DFT results

In3AlN3P in Cm, (010) surface, 7.1 Å film; HSE06; calculated band gap: 0.72 eV
Co2NiCuAl4 in P4/mmm, no. 123, neutral Ni vacancy defect (VNi), 32-atom host supercell; r2SCAN (remark: doubtful); net spin moment of the cell: 6.907 μB
Ga2SiSe in I-42d, no. 122, (110)-oriented surface, 6.0 Å slab; optPBE-vdW; calculated band gap: 0.30 eV
Y5P4S, thin film exposing the (100) face, parent-cubic {310} orientation, with a thickness of about 9 Å; PBEsol; density of states within about 0.2 eV of the Fermi level: 0.241 states/eV per atom
TaNbWSi6 in Fmm2, no. 42; MACE-MPA-0 (machine-learned potential); formation energy: -0.43 eV/atom
TaPd2 in Immm, no. 71, Ni substitutional on Pd (NiPd), on 1 of 18 sublattice sites; r2SCAN; lattice constant a: 2.873 Å; lattice constant b: 3.822 Å; lattice constant c: 8.416 Å; mean distance from the doped site to its 12 nearest neighbours: 2.762 Å; change in volume per atom: -0.852 %
A7 antimony, Ta at a substitutional site (TaSb), on 1 of 54 sublattice sites; r2SCAN+rVV10; density of states within about 0.4 eV of the Fermi level: 0.262 states/eV per atom
Ti4Nb3 in I4/mmm, no. 139, (110)-oriented surface, 4.6 Å slab; r2SCAN+D3(BJ); density of states within about 0.2 eV of the Fermi level: 1.350 states/eV per atom
SrAuZnSi2 in I-4m2, no. 119; SevenNet-l3i5 (machine-learned potential); bulk modulus: 74 GPa
Heusler NbRu2Al, Mo substitutional on Ru (MoRu), on 1 of 16 sublattice sites; SevenNet-l3i5 (machine-learned potential); substitution energy: 1.30 eV
Ba2Sc2CuAgSe6 in Pm, no. 6; r2SCAN; volume: 25.7 Å³/atom
Ti4W in P21/m, no. 11; EAM (force field); shear modulus (Hill average): 48.77 GPa; Young's modulus (Hill average): 130.9 GPa; Poisson's ratio (Hill average): 0.342; longitudinal speed of sound in a polycrystal: 5.325 km/s; transverse speed of sound in a polycrystal: 2.611 km/s; elastic Debye temperature: 336.8 K
MgTi2Pt2 in P4/mbm, (100) surface, 11.3 Å film; r2SCAN; density of states within about 0.2 eV of the Fermi level: 0.957 states/eV per atom
In3Ga2AlSb6 in P-4m2, no. 115, Cd substitutional on Ga (CdGa), on 1 of 4 sublattice sites; HSE06; calculated widest gap near the Fermi level: 0.358 eV; calculated gap between filled and empty levels: 0.000 eV
BaRhIrSn2 in P4/nmm, no. 129; HISS; density of states within about 0.4 eV of the Fermi level: 0.478 states/eV per atom
Fe (iron) in R-3m, no. 166, (0001)-oriented surface, 3.9 Å slab; SevenNet-0 (machine-learned potential); surface energy: 1.34 J/m2; vs experimental value: Fe (δ, Im-3m): mean surface energy 2.22 J/m² (high temperature, near melting point)
Ga5Al2P4Sb3 in Cm, no. 8, neutral P vacancy defect (VP) (site 4 of 4), 42-atom host supercell; PBEsol; calculated gap between filled and empty levels: 0.000 eV
TaRhCu4 in F-43m, no. 216, Ir substitutional on Rh (IrRh), on 1 of 4 sublattice sites; HSEsol; density of states within about 0.4 eV of the Fermi level: 0.201 states/eV per atom
beta-CsBiS2, neutral S vacancy defect (VS) (6-fold site), 32-atom host supercell; HSE06; calculated widest gap near the Fermi level: 1.437 eV; calculated gap between filled and empty levels: 1.437 eV; vs experimental value: undoped CsBiS2 (β, CsSbS2 type, P21/c): band gap 1.43 eV
ReCr2O6 in P42/mnm, no. 136, (100)-oriented surface, 9.0 Å slab; r2SCAN; surface energy: 1.69 J/m2
K2HgGeSe4 in I-42m, (100) surface, 15.9 Å film; HISS; electron affinity: 3.48 eV
Rb3Li2I5 in Immm; r2SCAN; hole mass (harmonic mean over directions): 0.972 m_e
Hf3Co2Zn3 in P-62m, no. 189; PBEsol; bulk modulus: 139 GPa
FeIn2Se4 (iron indium selenide) in I-42m, no. 121; r2SCAN; density of states within about 0.4 eV of the Fermi level: 0.122 states/eV per atom; spin polarisation near the Fermi level: -98.05 %; largest spin moment on one atom: 3.369 μB